At the r²SCAN+rVV10 level, (111)-oriented polar orthorhombic ZrO2 (space group Pca2_1) between short-circuited (0001)-oriented ruthenium electrodes (6 cation planes thick, hcp Ru strained to fit the film, abrupt single-domain model, polarization counted from cubic fluorite, with 1 O removed for each outermost cation at its top interface, polarized away from the top interface) (remark: not checked against measurements) shows a shift of the top interface's electron barrier from the stoichiometric interface's of -0.22 eV.
According to PBEsol on r²SCAN geometries, vacancy-assisted Sc migration in Ni3Si [Pm-3m] (Sc_Ni + V_Ni start, lowest-energy pair with Sc on the Si site, rich limits from the elemental phases or spontaneous vacancy formation, competing phases ignored) (remark: the same calculation in r2SCAN missed its lab check; an upper bound; diffusion in real samples may be far faster) has an activation energy of diffusion with equilibrium vacancies (Ni-rich) of 2.53 eV and an activation energy of diffusion with equilibrium vacancies (Si-rich) of 1.83 eV.
At the RPBE//r²SCAN+rVV10 level, the reaction O(surface) + Br2(g) → 2 Br(surface) + 1/2 O2(g) on initially bare monoclinic WO3(001), after replacing 5.5 O per nm² by 2 Br each (1.08 nm² cell) (remark: not checked against measurements; a rebuilt layer, which a real surface needn't reach) shows a mean reaction energy (from zero up to this coverage) of 1.78 eV.
According to RPBE, Sn_2 on θ-TaN(0001) terminated by 1 ML NH at the next N sites (lowest-lying isomer found, unreacted with the support) (remark: the same calculation in r2SCAN+rVV10 missed its lab check; an idealized termination) has a binding energy per atom against isolated adatoms (positive if bound) of -0.42 eV, an energy to detach one atom as an isolated adatom of -0.84 eV and a binding energy per atom against free atoms (positive if bound) of 1.40 eV.
According to r²SCAN on HSE06 geometries, a pair made of a N-on-O substitution and a Sc-on-Zr substitution in monoclinic ZrO2 (charge +1, spin 1/2, on the O site with 3 Zr at a mean 2.09 Å, about C1 symmetry, nucleus: N with 1 O at 1.38 Å, 1 Sc at 2.13 Å and 1 Zr at 2.25 Å, part of the defect and with the most spin) has a quadrupole coupling eQVzz/h of ¹⁴N of -7.18 MHz and a net spin on the atom (in its Voronoi cell) of 0.772 electrons.
At the DFT (r2SCAN) level, the recoil ejection of HfS from the surface of initially bare monoclinic HfO2(-111), then modified (O replaced by S: 3.1 per nm²) (kick along the outward normal to the group HfS as a whole with ligands that it shared with its neighbours, which has 4 Hf-O, 1 Hf-S and 1 S-Hf bonds to the surface and whose Hf lies 1.48 Å below the highest atom, 1.31 nm² cell at 0 K) shows a mean length of its Hf-O bonds to the surface (before the kick) of 2.09 Å, a length of its Hf-S bond to the surface (before the kick) of 2.64 Å, a length of its S-Hf bond to the surface (before the kick) of 2.44 Å, a Hf-S bond length within the group (before the kick) of 2.45 Å, a total Bader charge of the group (before the kick) of 1.39 e and a Bader charge of the kicked Hf (before the kick) of 2.46 e.
At the DFT (PBEsol) level, the band of the scissor of CH2 bonded to C and Ru (mixed with the C-C stretch of CH2 bonded to C and Ru; antisymmetric deformation of CH3 bonded to C; 2 modes per cell) at the reacting site after the step O-H* + Ru(EtCp)(dmpd) → O-Ru(dmpd)* + EtCpH (dmpd = 2,4-dimethylpentadienyl) on α-cristobalite SiO2(101) with a single-silanol density of 4.9 nm⁻² (in-plane cell area of 1.6 nm²) (remark: not checked against measurements; the product may have lower forms; rough, from few k-points) shows an infrared intensity (per cell, summed over both in-plane directions) of 17 km/mol.
At the DFT (r2SCAN) level, a Ta-on-Ga substitution in CuAu-I ordered In0.5Ga0.5As [P-4m2] (alloy with ordered site occupancies, energetically preferred defect structure taken separately for each charge) (remark: not checked against measurements) shows a transition level above valence band (+2/+1) of 0.03 eV, a pressure coefficient of the transition level's height above the valence band (+2/+1) of -25 meV/GPa and a pressure coefficient of the transition level's depth below the conduction band (+2/+1) of 121 meV/GPa.